DFT results

formula  system  theory  remark  shortest bond length Si-I [Å]  longest bond length Si-I [Å]  shortest bond length Si-O (to the surface) [Å]  longest bond length Si-O (to the surface) [Å]  height above the adsorbate-free surface's top heavy atom [Å]
amorphous SiO₂ surface at a coverage of 4.1 OH per nm²  Si atom (in I2Si; bonded to 2 I, and to 2 O of the surface) of the adsorbed product of the step O-H* + O-SiI3* → (O)2SiI2* + HI (earlier: SiI4 binds at O-H and loses I as HI), adsorption density 0.69 nm⁻²  r²SCAN+rVV10  one small patch, and a learned potential made the glass; the surface is metastable, as it has a lower form; the product may have lower forms  2.42  2.43  1.63  1.65  0.6